Calculated properties

- Sr2SnH8 (C2/m, no. 12): DFT (r2SCAN) mean radius of the first coordination shell around the hydrogen site 2.142 angstrom